Simulation summary

DFT-PBEsol predicts that the (0001) surface of Li13Mg3Pd5Ge5Te3 (R3m) has a surface energy of 0.30 J/m².

DFT-r2SCAN gives the (100) face of cubic scandium monotelluride (No. 225) a surface energy of 0.27 J/m².